Co2Hf3Si4 (C2/m), (110) surface, 3.6 Å film | hybrid DFT (HSE06) | density of states N(E) averaged over approximately E_F ± 0.2 eV: 0.444 states/eV per atom
V3S4 (P63/m), Br_S defect (4-fold site), x_Br = 12.5% | PBEsol+DMFT | highest long-lived on-site d-electron moment in the paramagnetic (PM) phase: 0.441 μB | maximum equal-time d-shell moment: 1.886 μB
Y6PdCu5 (Cmmm), Pt_Cu defect (site 2 of 3), 1 of 15 replaced | DFT (LDA) (remark: doubtful: it includes the strain energy of another functional's geometry) | substitution energy E_sub: -2.15 eV
Fe3Ni5 (Cmmm), Cu substituting for Fe (next to 4 Fe and 8 Ni), 1 in 12 | DFT (r2SCAN) | density of states N(E) averaged over approximately E_F ± 0.4 eV: 0.643 states/eV per atom | spin polarisation in the vicinity of the Fermi level: -58.06 % | net spin magnetization integrated over the cell: 47.13 μB | maximum atom-resolved spin moment: 3.156 μB
Ti2Mo2C3 (R-3m) | HSE12s | density of states N(E) averaged over approximately E_F ± 0.4 eV: 0.249 states/eV per atom
Co3Ga2 (P4/mmm), (110) slab, thickness t = 7.9 Å | DFT (r2SCAN) (remark: doubtful) | WF: 4.68 eV
Ti5ZnSb2 (I4/mcm), (101) slab, thickness t = 9.2 Å | hybrid DFT (HSE06) (remark: doubtful: it includes the strain energy of another functional's geometry) | surface energy: 1.64 J/m2
TaNi4P2 (P42/mnm), (001) slab, thickness t = 5.2 Å | GAM (remark: doubtful: it includes the strain energy of another functional's geometry) | surface energy: 2.11 J/m2
ScZr2Rh4Zn (R-3m), (11-20) slab, thickness t = 4.5 Å | DFT (PBEsol) | WF: 4.08 eV
YNi4Ga2Al (R-3m), (10-10) surface, 4.6 Å film | hybrid DFT (HSE06) | calculated E_gap: 0.00 eV
FePt9Ga2 (P4/mmm), Ga_Pt^{0} defect (site 3 of 4), 48 atoms/cell | DFT (r2SCAN) (remark: not the ground state) | avg. 1NN radial relaxation around the defect (+ outward, − inward): -0.013 Å | maximum host-atom displacement: 0.122 Å
Pd3Sn (I4/mmm), (100) surface, 4.1 Å film | r2SCAN+SOC (remark: doubtful: it includes the strain energy of another functional's geometry) | surface energy: 1.41 J/m2